Computed values

GGA-PBEsol predicts that polar orthorhombic HfO2 (space group 29) with cation-site In at 6.25% and compensating O vacancies on 1.56% of the O sublattice ((111)-oriented film at -2% biaxial strain, single Hf30In2O63 special quasirandom structure, lowest unconstrained polarization-switching path found for 32 formula units) (remark: not checked against measurements) has a ferroelectric switching energy barrier of 29.8 meV per formula unit.